First-principles data

NiAlO3 [P-1], double counting: following, bands: r2scan, kelvin: 600, wavelength: 633 / r2SCAN+DMFT at 600 K with no U on the anions (remark: as a metal, which may be false) / paramagnet's gap in DMFT's optics: 0.0 eV / reflectance at 633 nm by DMFT: 28 % / daylight transmittance of a 10 nm film by DMFT: 53.9 %
FeCo6 [R-3], double counting: fixed, bands: r2scan, kelvin: 600, wavelength: 5000 / r2SCAN+DMFT at 600 K with a fixed double counting / paramagnet's gap in DMFT's optics: 0.0 eV / reflectance at 5000 nm by DMFT: 93 % / absorption coefficient at 5000 nm by DMFT: 54.6 per μm / weight of the conductivity under 0.5 eV by DMFT, as a share of the bands': 73 % / solar absorptance of a flat surface by DMFT: 23.2 % / daylight transmittance of a metal's 10 nm film by DMFT: 20 %
Mn2Fe5Al [P4/mmm], double counting: fixed, bands: r2scan, kelvin: 600, wavelength: 5000 / r2SCAN+DMFT at 600 K with a fixed double counting / paramagnet's gap in DMFT's optics: 0.0 eV / reflectance at 5000 nm by DMFT: 87 % / absorption coefficient at 5000 nm by DMFT: 34.2 per μm / weight of the conductivity under 0.5 eV by DMFT, as a share of the bands': 67 % / solar absorptance of a flat surface by DMFT: 30.1 % / daylight transmittance of a metal's 10 nm film by DMFT: 18 %
Fe7O4(PO4)4 [P-1], u: 5.5, double counting: following, bands: pbesol, kelvin: 600, wavelength: 633 / PBEsol+DMFT at 600 K with U = 5.5 eV and no U on the anions (remark: with a gap that is probably too wide) / paramagnet's gap in DMFT's optics: 2.3 eV / reflectance at 633 nm by DMFT: 10 % / absorption coefficient at 633 nm by DMFT: 0.0 per μm / photon energy at which an insulator's absorption reaches 5 per μm by DMFT: 3.5 eV / solar absorptance of an insulator's 200 nm film by DMFT: 10 %
Ti2VO4 [C2/c], double counting: fixed, bands: r2scan, kelvin: 600, wavelength: 633 / r2SCAN+DMFT at 600 K with no U on the anions and a fixed double counting (remark: as a metal, which may be false) / paramagnet's gap in DMFT's optics: 0.0 eV / reflectance at 633 nm by DMFT: 22 % / absorption coefficient at 633 nm by DMFT: 24.2 per μm / weight of the conductivity under 0.5 eV by DMFT, as a share of the bands': 42 % / solar absorptance of a metal's flat surface by DMFT: 70 % / daylight transmittance of a metal's 10 nm film by DMFT: 72 %
Mn3Au5 [C2/m], double counting: fixed, bands: r2scan, kelvin: 600, wavelength: 5000 / r2SCAN+DMFT at 600 K with a fixed double counting / paramagnet's gap in DMFT's optics: 0.0 eV / reflectance at 5000 nm by DMFT: 85 % / absorption coefficient at 5000 nm by DMFT: 31.0 per μm / weight of the conductivity under 0.5 eV by DMFT, as a share of the bands': 83 % / solar absorptance of a flat surface by DMFT: 33.7 % / daylight transmittance of a metal's 10 nm film by DMFT: 24 %
ScTi3N4 [R-3m], double counting: following, bands: r2scan, kelvin: 600, wavelength: 5000 / r2SCAN+DMFT at 600 K with no U on the anions / paramagnet's gap in DMFT's optics: 0.0 eV / reflectance at 5000 nm by DMFT: 95 % / absorption coefficient at 5000 nm by DMFT: 54.6 per μm / weight of the conductivity under 0.5 eV by DMFT, as a share of the bands': 99 % / solar absorptance of a flat surface by DMFT: 34.1 % / daylight transmittance of a metal's 10 nm film by DMFT: 75 %
FeGaGe [Fddd], double counting: fixed, kelvin: 600, wavelength: 633 / r2SCAN+DMFT at 600 K with a fixed double counting / paramagnet's gap in DMFT's optics: 0.0 eV / reflectance at 633 nm by DMFT: 53 % / absorption coefficient at 633 nm by DMFT: 56.8 per μm / weight of the conductivity under 0.5 eV by DMFT, as a share of the bands': 86 % / solar absorptance of a metal's flat surface by DMFT: 44 % / daylight transmittance of a metal's 10 nm film by DMFT: 17 %
Fe3Ni13 [P-6m2], j: 0.1, double counting: fixed, bands: r2scan, kelvin: 600, wavelength: 5000 / r2SCAN+DMFT at 600 K with J = 0.1 eV and a fixed double counting / paramagnet's gap in DMFT's optics: 0.0 eV / reflectance at 5000 nm by DMFT: 90 % / absorption coefficient at 5000 nm by DMFT: 43.8 per μm / weight of the conductivity under 0.5 eV by DMFT, as a share of the bands': 78 % / solar absorptance of a metal's flat surface by DMFT: 29.3 % / daylight transmittance of a metal's 10 nm film by DMFT: 27 %
SmTi4N6 [C2/m], double counting: following, bands: r2scan, kelvin: 600, wavelength: 633 / r2SCAN+DMFT at 600 K with no U on the anions (remark: 4f levels left out) / paramagnet's gap in DMFT's optics: 0.0 eV / reflectance at 633 nm by DMFT: 33 % / absorption coefficient at 633 nm by DMFT: 16.3 per μm / weight of the conductivity under 0.5 eV by DMFT, as a share of the bands': 93 % / solar absorptance of a metal's flat surface by DMFT: 67 % / daylight transmittance of a 10 nm film by DMFT: 43 %
LiTi3N2 [P63/mmc], double counting: following, bands: r2scan, kelvin: 600, wavelength: 633 / r2SCAN+DMFT at 600 K with no U on the anions / paramagnet's gap in DMFT's optics: 0.0 eV / reflectance at 633 nm by DMFT: 56 % / absorption coefficient at 633 nm by DMFT: 65.1 per μm / weight of the conductivity under 0.5 eV by DMFT, as a share of the bands': 100 % / solar absorptance of a metal's flat surface by DMFT: 41 % / daylight transmittance of a 10 nm film by DMFT: 27.9 %